Computed values

| Formula | Space group | Functional | Result |
|---|---|---|---|
| Sr2Pd3Sb2As | Immm | r2SCAN meta-GGA | volume 24 Å³ per atom |
| vanadium molybdenum boride (VMo5B4) | P4/m | r2SCAN meta-GGA | mean Bader charge (V) 0.94 e; mean Bader charge (Mo) 0.59 e; mean Bader charge (B) -0.97 e |